Simulation summary

| Formula | Space group | System | Functional | Result |
|---|---|---|---|---|
| Ni2In-type Zr2Al | - | - | revTPSS | density of electronic states g(E) within roughly 0.4 eV on either side of the Fermi level 0.942 states/eV per atom |
| Ta4Co7Ag | R-3m | neutral Ta vacancy (next to 3 Ag, 9 Co and 4 Ta), 36-atom cell | DFT-PBEsol | density of electronic states g(E) within roughly 0.4 eV on either side of the Fermi level 1.178 states/eV per atom; largest on-site spin moment 0.000 Bohr magnetons |